First-principles data

Crystal	Symmetry	Functional	Result
PdRh$_2$La$_2$Si$_3$	Amm2	r2SCAN meta-GGA	elastic constant (C44) 57.0 GPa; elastic constant (C55) 61.2 GPa; elastic constant (C66) 85.4 GPa
Ba2MnTiO6	Fm-3m	r2SCAN+U	electron density of states mass 6.8 m_e; effective density of conduction states at 300 K 4.4e+20 per cm³; distance to the next conduction band of its spin 0.00 eV; hole mass 2.1 m_e; hole density of states mass 6.8 m_e; effective density of valence states at 300 K 4.4e+20 per cm³
BaGd2Se4	Pnma	r2SCAN+rVV10 shifted to the HSE06 gap	calculated onset above band gap 0.65 eV; onset of direct absorption at 10 per μm 3.28 eV; direct absorption at 589 nm 0.00 per μm; efficiency of an ideal solar cell 0.5 μm thick by direct absorption 7.8 %
CrNaGe$_2$Cl$_8$	P-1	r2SCAN+U+rVV10	site moments (Cr) 2.72 μB
ZnAgY	C2/m	r2SCAN meta-GGA	mean Bader basin volume (Y) 16.8 Å³; mean Bader basin volume (Ag) 25.2 Å³; mean Bader basin volume (Zn) 20.4 Å³
AcPb$_2$NaS$_4$	I4/mmm	r2SCAN+rVV10	energy above hull 0.0 meV/atom; cohesive energy 4.34 eV/atom; density 6.23 g/cm³; formation energy with spin-orbit coupling -1.340 eV/atom
CuNiSr	P-6m2	r2SCAN meta-GGA	formation energy 0.05 eV/atom
InPd$_{14}$Ti	P4/mmm	r2SCAN meta-GGA	resistivity times mean free path along worst axis 13.7 ×10⁻¹⁶ Ω m²
MnNi6Ge	P4/mmm	r2SCAN meta-GGA	nearest neighbours (Mn–Ni) 2.50 Å; nearest neighbours (Ni–Ge) 2.50 Å; nearest neighbours (Ni–Ni) 2.50 Å
In$_5$Zn$_3$Ba$_2$	P-4m2	r2SCAN meta-GGA	permittivity at 633 nm (ε1) -5.6; permittivity at 633 nm (ε2) 22
Ru$_2$MgB$_2$	P4/mbm	r2SCAN meta-GGA	plasma frequency 3.15 eV; rms Fermi velocity 3.22 ×10⁵ m/s; resistivity times mean free path 18.7 ×10⁻¹⁶ Ω m²; lowest plasma frequency 2.60 eV; highest plasma frequency 4.04 eV; resistivity times mean free path along best axis 13.0 ×10⁻¹⁶ Ω m²
YGdPBr$_2$	P3m1	r2SCAN+rVV10	plasma frequency 2.71 eV; rms Fermi velocity 5.70 ×10⁵ m/s; resistivity times mean free path 39.5 ×10⁻¹⁶ Ω m²; lowest plasma frequency 0.48 eV; highest plasma frequency 3.30 eV; resistivity times mean free path along best axis 26.6 ×10⁻¹⁶ Ω m²
AgPbBrCl2	P21/m	r2SCAN+rVV10	nearest neighbours (Ag–Cl) 2.54 Å; nearest neighbours (Ag–Br) 2.71 Å; nearest neighbours (Pb–Cl) 2.82 Å
AlIrLa	Pnma	r2SCAN meta-GGA	mean Bader basin volume (La) 20.9 Å³; mean Bader basin volume (Ir) 32.0 Å³; mean Bader basin volume (Al) 10.1 Å³
Pb3Si2O7	R-3c	r2SCAN meta-GGA	electrons per atom (filled shells, O 2p) 5.1; band centre from the valence band top (filled shells, O 2p) -3.25 eV
NbK$_5$O$_4$Cl$_2$	Amm2	r2SCAN shifted to the HSE06 gap	onset of direct absorption at 1 per μm 5.86 eV; calculated onset above band gap 0.51 eV; onset of direct absorption at 10 per μm 6.72 eV; direct absorption at 589 nm 0.00 per μm; efficiency of an ideal solar cell 0.5 μm thick by direct absorption 0.0 %